- low-density amorphous InGaZnO$_4$ (4.75 g/cm³), Zn atom (neighbours O at 1.89, 2.02 and 2.11 Å; H at 1.75 Å; nearest metal Ga at 2.82 Å; 1.71 Å from the defect) at an O vacancy holding one H (charge 0; as H on metal; the missing O was bonded to 1 In, 1 Ga and 1 Zn; nearest metals Zn at 1.7 Å, Ga at 1.9 Å, In at 2.8 Å, Ga at 3.2 Å and Zn at 3.7 Å): LAK on r2SCAN geometries (remark: a learned potential made the glass; it may ionize in a larger cell; this form is never the stable one in HSE06) N$_s$↑ − N$_s$↓ in the atom's PAW sphere 0.014 electrons, p-orbital spin population in the atom's PAW sphere 0.013 electrons, n$_d$↑ − n$_d$↓ in the atom's PAW sphere 0.006 electrons